Computed values

Cu2HfSi (space group Cmcm); r2SCAN; mean imaginary part of the interband dielectric function from 800 to 2500 nm 25
CsY(BH₄)₄ (space group I4₁/a, #88); r2SCAN; heat of formation -0.37 eV/atom
La₂H₂TeS (space group P3̄m1, #164); r2SCAN; hole effective mass m_h* in the (001) plane 1.2 mₑ; c-axis hole effective mass 9.2 mₑ
Ca₂PN₃ (space group Cmce, #64); r2SCAN; E_hull 0.0 meV atom⁻¹; E_coh per atom 4.98 eV/atom; theoretical density 3.38 g/cm³
Mn₆FePt (space group P4/mmm, #123); r2SCAN; bulk modulus B_0 110 GPa
Ba₂FeSbS₅ (space group Pnma, #62); r2SCAN+rVV10; elastic stiffness constant C11 69.9 GPa; elastic stiffness constant C12 17.3 GPa; elastic stiffness constant C13 15.8 GPa; elastic stiffness constant C22 64.6 GPa; elastic stiffness constant C23 29.4 GPa; elastic stiffness constant C33 47.8 GPa
L21 CuAuZn₂; r2SCAN; heat of formation -0.16 eV/atom
Ta₄Ru₅Ga (space group P4/mmm, #123); r2SCAN; Ta 5d PDOS at E_F (states/eV/Ta atom) 0.72; Ru 4d PDOS at E_F (states/eV/Ru atom) 0.54; Ga 4s PDOS at E_F (states/eV/Ga atom) 0.021; Ga 4p PDOS at E_F (states/eV/Ga atom) 0.074